| Crystal | Case | Method | Remark | Result |
|---|---|---|---|---|
| the aqueous cleavage of the Si-O bond of Si(OH)3-OSi(OH)3 (a cluster model of SiO2) by HF2⁻ | 3 further explicit waters, etchant at 1 mol/L, associative path | PBE0-D3(BJ)/SMD//B3LYP-D4 | this method missed its lab check | Gibbs energy barrier at 25 °C (largest rise from the reactants or any minimum reached first) 51.3 kJ/mol; log10 of the Eyring rate per bond in s⁻¹ (25 °C, 1 mol/L of etchant) 3.8 |
| reactant complex of the gas-phase oxidative addition RhCp(CO) + SiH2Cl2 → RhH(SiHCl2)Cp(CO) | singlet state | ωB97X-D3(BJ) | - | Si-H distance (bond that the reaction breaks) 1.47 Å; Si-H Mayer bond order (bond that the reaction breaks) 0.92; Rh-Si distance (bond that the reaction forms) 2.64 Å; Rh-Si Mayer bond order (bond that the reaction forms) 0.40; Rh-H distance (bond that the reaction forms) 2.96 Å; Rh-H Mayer bond order (bond that the reaction forms) 0.03 |